We ran Boltzmann equation in r²SCAN on CaPt3O6 [Immm] (remark: without scattering by electrons) and found that its κ_L anisotropy (max/min) at 300 K from the r²SCAN phonon BTE is 5.01, its lowest principal lattice thermal conductivity at 300 K from the phonon Boltzmann equation with r2SCAN force constants is 7.51 W m-1 K-1 and its BTE-calculated mean phonon thermal conductivity κ_ph at 300 K using the r²SCAN functional is 18.81 W m-1 K-1.
We ran Boltzmann equation in r²SCAN+rVV10 on S3 V1 [P21/m] (remark: without scattering by spins) and found that its κ_L anisotropy (max/min) at 300 K from the r²SCAN phonon BTE is 10.54, its lowest principal lattice thermal conductivity at 300 K from the phonon Boltzmann equation with r2SCAN force constants is 1.25 W m-1 K-1 and its average lattice thermal conductivity at 300 K (r2SCAN+rVV10) is 7.9 W m-1 K-1.